Simulation summary

PET-OMat-S (machine-learned potential) gives Dy₂CuAu (Fm3̄m) a K_0 of 77 GPa.
rVV10 gives Sb₂N₄Se₃S (Cm) a K_0 of 16 GPa.
PET-OMAD-S (machine-learned potential) predicts that TaWMoC₃ (R3) has a K_0 of 322 GPa.
PBEsol predicts that La₂CuNiSb₂ (P6̄m2) has a K_0 of 85 GPa.